First-principles data

At the hybrid DFT (HSE06) level, an Al substitutional on Zr adjacent to a Cl substitutional on O in baddeleyite (ZrO2) (charge +1, spin 1/2, on the O site with 3 Zr at a mean 2.09 Å, about C1 symmetry, nucleus: Zr with 7 O at 2.01 to 2.41 Å, 2.17 Å from the atom with the most spin) (remark: this charge is never the stable one) shows an e²qQ/h (⁹¹Zr) of -31.5 MHz, an asymmetry parameter of the electric-field-gradient (EFG) tensor of 0.36, a ∫(ρ↑ − ρ↓) dV over the atom's Voronoi cell of -0.013 electrons, a s contribution to the site's PAW-sphere spin magnetisation of -0.003 electrons, a PAW-sphere p spin population of the atom of -0.001 electrons and a d-projected spin magnetization within the atom's PAW sphere of -0.009 electrons.
At the DD-PBE0 on HSE06 geometries level, an Al substitutional on Zr adjacent to a La substitutional on Zr in ZrHfO4 [#7] (polar orthorhombic phase, Hf and Zr in alternate (001) planes, charge -1, spin 1/2, about C1 symmetry, nucleus: Zr with 7 O at 2.06 to 2.22 Å, 2.15 Å from the atom with the most spin) (remark: this charge is never the stable one) shows an e²qQ/h (⁹¹Zr) of -15.1 MHz and a ∫(ρ↑ − ρ↓) dV over the atom's Voronoi cell of -0.008 electrons.